Computed values

Compound  Space group  Case  Method  Remark  Result
wurtzite GaN  P6$_{3}$mc  Fe$_{\mathrm{Ga}}$-S$_{\mathrm{N}}$ associate, charge 0, spin 2, about Cs symmetry, nucleus: Fe with 3 N at 1.97 to 2.05 Å and 1 S at 2.29 Å, part of the defect and with the most spin  r2SCAN on HSE06 geometries  transition-metal guests' couplings missed their lab check; the orbital term is left out, and may be large  isotropic ⁵⁷Fe hyperfine coupling constant A$_{iso}$ -4.62 MHz; anisotropic ⁵⁷Fe hyperfine coupling constant b (A∥ = a + 2b) 5.10 MHz
interstitial hydrogen in amorphous indium silicon zinc oxide (In:Si:Zn = 3:1:2)  -  145-atom model no. 5  r2SCAN + transition-state theory  a learned potential made the glass; the activation energy is too high, to judge by measurements on In-Ga-Zn oxides  log10 defect diffusivity (cm²/s), 100 °C, E$_{F}$ at conduction band minimum, trapping at q = -1 -17.0; log10 defect diffusivity (cm²/s), 200 °C, E$_{F}$ at conduction band minimum, trapping at q = -1 -13.7; log10 defect diffusivity (cm²/s), 300 °C, E$_{F}$ at conduction band minimum, trapping at q = -1 -11.5; log10 defect diffusivity (cm²/s), 400 °C, E$_{F}$ at conduction band minimum, trapping at q = -1 -10.1